Simulation summary

MoOCl$_4$* → MoOCl$_3$* + Cl* on Mo(110) precovered with 10.7 NH/nm², 1.12 nm² surface supercell
functional: optB88-vdW//rev-vdW-DF2
remark: the same calculation in rev-vdW-DF2 missed its lab check on clean surfaces' barriers; the layer rearranges into a higher form than its reference, and a lower one may exist
activation barrier from the adsorbed reactant: 0.27 eV
energy of the transition state relative to the gas-phase reactant: -3.18 eV

third transition state in the aqueous cleavage of the Sb-O bond of Sb(OH)2-OSb(OH)2 (a cluster model of the native oxide of a III-V compound of Sb) by water, 3 further explicit waters, in pure water, associative path; at this point: 2 H transfers
functional: ωB97M-V/SMD//B3LYP-D4
Sb-O Wiberg bond order (bond to the leaving group): 0.36
intrinsic atomic orbital charge on the central Sb: 1.55 e
intrinsic atomic orbital charge on the leaving O: -1.01 e